Computed values

Mg₂NaRbAs₂ (P4mm); GGA-PBEsol; ΘD (elastic): 234.1 K